We ran r²SCAN on AuIr5S8 (space group F-43m) and found that its ε_1 at 633 nm is 11 and its imaginary permittivity ε″ at 633 nm is 11.

We ran HSE on Y2CuO4 (space group I4/mmm) and found that its calculated energy gap is 2.57 eV.

When ReMoNdO8 (space group P21/c) is calculated with r²SCAN, the stiffness coefficient c44 is 17.5 GPa, the stiffness coefficient c55 is 17.5 GPa, the stiffness coefficient c66 is 20.9 GPa, the stiffness coefficient c15 is -1.6 GPa, the stiffness coefficient c25 is -3.1 GPa and the stiffness coefficient c35 is 0.3 GPa.

When TaZnSr2O6 (space group P21/c) is calculated with r²SCAN, the zinc 3d occupation number per atom is 9.8, the band center ε_3d − E_F of occupied Zn states is -4.82 eV, the tantalum 5d occupation number per atom is 2.4, the band center ε_5d − E_F of occupied Ta states is -3.46 eV, the oxygen 2p occupation number per atom is 5.1 and the band center ε_2p − E_F of occupied O states is -1.99 eV.

We ran r2SCAN+rVV10 on SnInRb2Br5 (space group Cmc21) and found that its cell volume per atom is 35.5 Å3/atom.

We ran HSE on Mn2CaFr3F9 (space group P-3m1) and found that its max. abs. magnetic moment per Mn atom (within atomic spheres) is 4.32 μ_B.

When Al3Zr5N (space group P63/mcm) is calculated with r²SCAN, the Im ε_inter at ħω = 3 eV is 13 and the Im ε_inter at ħω = 5 eV is 7.5.

When the 237Np Mössbauer spectrum of NpCu2Ba2Se5 (space group C2/m) is calculated with r2SCAN+rVV10, the isomer shift at Np nuclei (NpAl2 standard) is 6 mm/s.